DFT results

hexagonal Mg2O4Si [P63mc] by MACE-MPA-0 (machine-learned potential) => energy relative to the I4/mmm structure 76.57 meV/atom
hexagonal CuF [P63mc] by LAK (remark: doubtful: it includes the strain energy of another functional's geometry) => energy relative to the I4/mmm structure -47.97 meV/atom
orthorhombic O5Ta2 [Pmmn] by RPBE (remark: doubtful: it includes the strain energy of another functional's geometry) => energy relative to the I4/mmm structure -73.80 meV/atom
cubic Fe2Ni [Fd-3m] by LDA (remark: doubtful: it includes the strain energy of another functional's geometry) => energy relative to the I4/mmm structure 184.3 meV/atom
tetragonal AgORb [I4/mmm], starting from the I-4m2 structure by PET-MAD-S 1.6 (machine-learned potential) => energy relative to the I4/mmm structure -1.12 meV/atom
orthorhombic Nb2O5 [Pmmn] by WC (remark: doubtful: it includes the strain energy of another functional's geometry) => energy relative to the I4/mmm structure -138.6 meV/atom
cubic FHg [F-43m] by LDA (remark: doubtful: it includes the strain energy of another functional's geometry) => energy relative to the I4/mmm structure 441.4 meV/atom
tetragonal AgCsO [I4/mmm], starting from the I4/m structure by B3LYP (remark: doubtful: it includes the strain energy of another functional's geometry) => energy relative to the I4/mmm structure 0.20 meV/atom
body-centered cubic Pd by GFN1-xTB (tight binding) => energy relative to the I4/mmm structure 2.23 meV/atom
tetragonal MnP4 [I4/mmm], relaxed from Immm by PBE (remark: not the ground state; doubtful: it includes the strain energy of another functional's geometry) => energy relative to the I4/mmm structure 0.71 meV/atom
BaS2 [Cmce] by PBEsol+D3(BJ) (remark: doubtful: it includes the strain energy of another functional's geometry) => energy relative to the I4/mmm structure -11.44 meV/atom
quartz (O2Si) [P3221] by rigid-ion Morse (force field) => energy relative to the I4/mmm structure -97.66 meV/atom
hexagonal H [P63/mmc] by rev-vdW-DF2 => energy relative to the I4/mmm structure 0.90 meV/atom
orthorhombic CoLa2O4 [Cmce], Cmca starting structure by SevenNet-l3i5 (machine-learned potential) => energy relative to the I4/mmm structure -17.15 meV/atom
SrO2 [I41/amd] by revPBE => energy relative to the I4/mmm structure 737.6 meV/atom
orthorhombic Se5V2 [Pbam] by PBE (remark: doubtful: it includes the strain energy of another functional's geometry) => energy relative to the I4/mmm structure -113.4 meV/atom
tetragonal CuORb [I4/mmm], starting from the I-4m2 structure by SCAN (remark: doubtful: it includes the strain energy of another functional's geometry) => energy relative to the I4/mmm structure -0.01 meV/atom
α-Ca by MEAM (force field) (remark: doubtful) => energy relative to the I4/mmm structure -26.20 meV/atom
hcp Cu by EAM (force field) => energy relative to the I4/mmm structure -25.28 meV/atom
tetragonal AgNaO [I4/mmm], starting from the I-4m2 structure by SevenNet-l3i5 (machine-learned potential) => energy relative to the I4/mmm structure 0.00 meV/atom
VO2 [Imma] by PBEsol (remark: doubtful: it includes the strain energy of another functional's geometry) => energy relative to the I4/mmm structure 29.67 meV/atom